First-principles data

## rutile tin dioxide, cadmium substituting for tin, μ_tot(q = -1) = 1 μB, μ_tot(q = -2) = 0 μB
HISS + one-dimensional multiphonon theory with HSE06 coupling results
remark: the carrier changes its orbital on the way; from an extrapolated curve; other routes probably dominate; depends on where the coupling is taken; such values missed their lab check badly, and real capture can be far faster
σp(T = 300 K) for direct multiphonon capture of a hole at a defect of charge -2: 3.3e-19 cm²

## wurtzite gallium nitride (space group P6_3mc), defect pair of germanium substituting for gallium and the gallium vacancy, μ_tot(q = +1) = 3 μB, μ_tot(q = 0) = 2 μB
HISS + one-dimensional multiphonon theory with HSE06 coupling results
remark: the spin is unsure; such values missed their lab check badly, and real capture can be far faster
σp(T = 300 K) for direct multiphonon capture of a hole at a defect of charge 0: 7.7e-17 cm²

## β-silicon nitride, defect pair of hydrogen in an interstitial position and hydrogen in an interstitial position, total spin moment of 1 μB in the -1 charge state and 0 μB in the -2 charge state, with a metastable structure in the -2 charge state
r2SCAN + one-dimensional multiphonon theory with HSE06 coupling results
remark: one charge is never the lowest (negative U); the pair isn't bound at some charges; such values missed their lab check badly, and real capture can be far faster
σn (direct multiphonon, 300 K, q = -1): 2.4e-23 cm²

## hexagonal lanthana, nickel substituting for lanthanum, μ_tot(q = +3) = 6 μB, μ_tot(q = +2) = 5 μB
DD-r2SCAN + one-dimensional multiphonon theory with HSE06 coupling results
remark: the same atoms are lower as another defect; the spin is unsure; the host also self-traps holes; such values missed their lab check badly, and real capture can be far faster
σp(T = 300 K) for direct multiphonon capture of a hole at a defect of charge +2: 2.6e-18 cm²

## cubic diamond (carbon), defect pair of sulfur at a substitutional site and a monovacancy, μ_tot(q = -1) = 1 μB, μ_tot(q = -2) = 0 μB
r2SCAN + one-dimensional multiphonon theory with HSE06 coupling results
remark: other routes probably dominate; such values missed their lab check badly, and real capture can be far faster
σn (direct multiphonon, 300 K, q = -1): 3.5e-19 cm²

## 3C-silicon carbide (space group F-43m), ruthenium substituting for silicon, μ_tot(q = +1) = 1 μB, μ_tot(q = 0) = 0 μB
DD-r2SCAN + one-dimensional multiphonon theory with HSE06 coupling results
remark: other routes probably dominate; such values missed their lab check badly, and real capture can be far faster
σp(T = 300 K) for direct multiphonon capture of a hole at a defect of charge 0: 3.2e-24 cm²

## InGaZnO4 (IGZO) (space group P2/m), defect pair of aluminum substituting for gallium and the zinc vacancy, ordered cation arrangement, net magnetization 1 μB (q = +1), 0 μB (q = 0)
r2SCAN + one-dimensional multiphonon theory with HSE06 coupling results
remark: one charge is never the lowest (negative U); the spin is unsure; from an extrapolated curve; other routes probably dominate; such values missed their lab check badly, and real capture can be far faster
σn (direct multiphonon, 300 K, q = +1): 4.4e-15 cm²

## corundum (aluminum oxide), technetium substituting for aluminum, μ_tot(q = 0) = 2 μB, μ_tot(q = -1) = 1 μB
HISS + one-dimensional multiphonon theory with HSE06 coupling results
remark: such values missed their lab check badly, and real capture can be far faster
σn (direct multiphonon, 300 K, q = 0): 7e-24 cm²

## zinc blende gallium phosphide (space group F-43m), titanium substituting for gallium, μ_tot(q = 0) = 1 μB, μ_tot(q = -1) = 2 μB
HSE06 + one-dimensional multiphonon theory results
remark: other routes probably dominate; such values missed their lab check badly, and real capture can be far faster
σn (direct multiphonon, 300 K, q = 0): 1.1e-23 cm²
σn (direct multiphonon, 450 K, q = 0): 2e-22 cm²
electron capture coefficient Cn at room temperature by direct multiphonon capture, initial charge state 0: 2e-16 cm³/s
local Arrhenius activation energy of the electron-capture cross-section σn at about 300 K, trap charge 0 before capture: 0.17 eV

## tetragonal germania, silver substituting for germanium, μ_tot(q = 0) = 1 μB, μ_tot(q = -1) = 2 μB
HSE06 + one-dimensional multiphonon theory results
remark: other routes probably dominate; such values missed their lab check badly, and real capture can be far faster
σn (direct multiphonon, 300 K, q = 0): 3.8e-23 cm²
σn (direct multiphonon, 150 K, q = 0): 3e-23 cm²
σn (direct multiphonon, 450 K, q = 0): 7.7e-23 cm²
electron capture coefficient Cn at room temperature by direct multiphonon capture, initial charge state 0: 8.6e-16 cm³/s
local Arrhenius activation energy of the electron-capture cross-section σn at about 300 K, trap charge 0 before capture: 0.03 eV

## diamond cubic silicon, cadmium at a substitutional site, μ_tot(q = 0) = 2 μB, μ_tot(q = -1) = 1 μB
r2SCAN + one-dimensional multiphonon theory with HSE06 coupling results
remark: the spin is unsure; the carrier changes its orbital on the way; from an extrapolated curve; other routes probably dominate; such values missed their lab check badly, and real capture can be far faster
σp(T = 300 K) for direct multiphonon capture of a hole at a defect of charge -1: 2.2e-18 cm²

## CaF2 (calcium fluoride) (space group Fm-3m), oxygen substituting for fluorine, μ_tot(q = 0) = 1 μB, μ_tot(q = -1) = 0 μB
r2SCAN + one-dimensional multiphonon theory with HSE06 coupling results
remark: the carrier changes its orbital on the way; from an extrapolated curve; other routes probably dominate; such values missed their lab check badly, and real capture can be far faster
σp(T = 300 K) for direct multiphonon capture of a hole at a defect of charge -1: 4.9e-17 cm²